With r²SCAN+D3(BJ), we obtain for a (100) slab of La5NS4 [R-3m, no. 166] (13.6 Å film) a DOS near EF (about ±0.2 eV) of 0.504 states/eV per atom.
Calculations on a (001) slab of VP4 (vanadium tetraphosphide) [C2/m, no. 12] (19.5 Å film) with r²SCAN-L yield a DOS near EF (about ±0.2 eV) of 0.386 states/eV per atom.
With r²SCAN, we obtain for a (100) slab of RuNiCuAl2 [I4mm, no. 107] (4.4 Å film) a DOS near EF (about ±0.2 eV) of 0.712 states/eV per atom.
With r²SCAN+SOC, we obtain for a (10-10) slab of La3CSb [P6_3/mmc, no. 194] (12.1 Å film) a DOS near EF (about ±0.2 eV) of 1.080 states/eV per atom.